Crystal	Case	Theory	Remark	Substrate deformation energy E_def,sub [eV]	Adsorbate distortion energy [eV]	Interaction energy of the strained adsorbate and surface in the distortion/interaction analysis [eV]	Nonlocal correlation contribution to the adsorption energy (dispersion) [eV]
Al(NMe2)3 adsorbed on bare cubic TaN(100), distorted	adsorbed without dissociation, 0.65/nm²	r²SCAN+rVV10	the thin slab distorts; the surface is metastable, as it has a lower form	0.76	1.94	-6.80	-0.93
acetylacetone (enol) adsorbed on bare Cu(111)	coverage 1.14 per nm², intact	r²SCAN+rVV10	-	0.04	0.04	-0.87	-0.50